Calculated properties

Compound & Symmetry & Functional & Magnetic moment [Bohr magnetons per atom] \\
\hline
BiPbCs & #62 & r²SCAN & 0.00 \\
Na3Nb2Se6 & P-31m & r²SCAN+rVV10 & 0.09 \\